DFT results

Ni2MnBr6 (nickel manganese bromide) in No. 12; r²SCAN+U+rVV10; monolayer electron affinity: 4.51 eV; single-layer total magnetization: 1 μB per formula unit; monolayer thickness t (top to bottom atomic plane): 3.02 angstrom; lattice strain on going from bulk to free-standing monolayer: 0.0 %; stacking period per layer in the parent crystal: 6.19 angstrom; closest atomic contact between neighboring layers: 3.80 angstrom
Li2ZrI6 (lithium zirconium iodide) in No. 148; r²SCAN+rVV10; monolayer electron affinity: 4.46 eV; monolayer thickness t (top to bottom atomic plane): 3.35 angstrom; lattice strain on going from bulk to free-standing monolayer: 0.0 %; stacking period per layer in the parent crystal: 6.79 angstrom; closest atomic contact between neighboring layers: 4.17 angstrom
WSe2 (tungsten selenide) in No. 187; r²SCAN+rVV10; monolayer electron affinity: 3.65 eV; monolayer thickness t (top to bottom atomic plane): 3.33 angstrom; lattice strain on going from bulk to free-standing monolayer: 0.0 %; stacking period per layer in the parent crystal: 6.78 angstrom; closest atomic contact between neighboring layers: 3.76 angstrom
LuTiO3I in C2/m; r²SCAN+rVV10; monolayer electron affinity: 4.42 eV; monolayer thickness t (top to bottom atomic plane): 8.81 angstrom; stacking period per layer in the parent crystal: 11.96 angstrom; closest atomic contact between neighboring layers: 4.17 angstrom